Calculated properties

According to WC, LiNi2Si (Fm-3m) has a formation energy of -0.53 eV per atom. At the r2SCAN+D3(BJ)-ATM level, ordered K0.25Rb0.75BrF (Amm2) (remark: doubtful: it includes the strain energy of another functional's geometry) shows a formation energy of -2.07 eV per atom. According to DFT-PBEsol, Sn3As2Se5S (P1) has a formation energy of -0.23 eV per atom. At the DFT-HSE06 level, HfZrSc2Ga4Sb4 (I4mm) shows a formation energy of -0.51 eV per atom. According to DFT-PBEsol, AlB3P3As (Pm) has a formation energy of -0.15 eV per atom. At the DFT-r2SCAN level, Ba2ZnGe (Amm2) shows a formation energy of -0.46 eV per atom. At the DFT-r2SCAN level, VMoAs2 (P-3m1) shows a formation energy of -0.40 eV per atom. According to BEEF-vdW, CaScB4 (P6/mmm) has a formation energy of -0.50 eV per atom. At the DFT-HSE06 level, Ag2CdGeSe2Te2 (Fmm2) (remark: doubtful: it includes the strain energy of another functional's geometry) shows a formation energy of -0.32 eV per atom. According to rVV10, Sn3TeSe5 (R3) has a formation energy of -0.26 eV per atom. At the r2SCAN+rVV10 level, ordered Ba0.5Sr0.5WO4 (I-4m2) shows a formation energy of -2.84 eV per atom. According to DFT-PBEsol, BePb4S5 (R-3m) has a formation energy of -0.44 eV per atom. As measured, HgS (F-43m) has a formation enthalpy of -54 kJ/mol, or -0.28 eV/atom (black, cubic, 298 K). According to DFT (LDA), beta-HgS (F-43m) has a formation energy of -0.28 eV per atom. According to DFT-PBEsol, InGa2BAs4 (Pmm2) has a formation energy of -0.04 eV per atom. According to DFT (LDA), GaGe2Sb (I-42d) (remark: doubtful: it includes the strain energy of another functional's geometry) has a formation energy of 0.04 eV per atom. At the rVV10 level, Sn2Se2S (Pm) shows a formation energy of -0.41 eV per atom. According to r2SCAN+D3(BJ)-ATM, Al4InP3Se3 (Pmm2) has a formation energy of -0.78 eV per atom. At the TM level, InB3Sb2As2 (Amm2) shows a formation energy of 0.43 eV per atom. At the PET-OMat-S (machine-learned potential) level, ZrZn2Si (P4/mmm) shows a formation energy of -0.40 eV per atom. As measured, TiNi3 (P63/mmc) has a formation enthalpy of -140.3 kJ/mol. According to DFT (LDA), L12 TiNi3 (Pm-3m) has a formation energy of -0.53 eV per atom. According to PET-OMat-S (machine-learned potential), ordered ScRhTe0.75S0.25 (P-43m) has a formation energy of -1.00 eV per atom. At the DFT-PBEsol level, Ta3Ru (Cmcm) shows a formation energy of -0.23 eV per atom. According to DFT-PBEsol, InYScAl (F-43m) has a formation energy of -0.45 eV per atom. According to DFT-PBEsol, Sc2AgC (R-3m) has a formation energy of -0.40 eV per atom.